First-principles data

formula; space group; case; functional; calculated largest gap near EF [eV]; calculated electronic gap between occupied and empty levels [eV]
trigonal Mg₂Zn₆S₇Se; #156; gold replacing zinc (AuZn) (site 3 of 6), 1 out of 18; DFT-HSE06; 1.979; 0.000